Simulation summary

Nb2Cr3Si (P63/mmc); r²SCAN; mean Nb Bader volume: 14.5 Å^3; mean Cr Bader volume: 12.3 Å^3; mean Si Bader volume: 16.0 Å^3
CeSrO2I (Cmcm); r²SCAN+U; electron mass parallel to the a-axis: 0.88 m₀; effective mass of electrons along the crystallographic c axis: 0.88 m₀; me* along b: 13 m₀
Zr2PdPtCu2Al2 (P-4m2); r²SCAN; incompressibility: 159 GPa
tricesium hexafluoroscandate (Cs3ScF6) (P2_1/c); r²SCAN; mean Cs Bader volume: 36.2 Å^3; mean Sc Bader volume: 8.1 Å^3; mean F Bader volume: 17.4 Å^3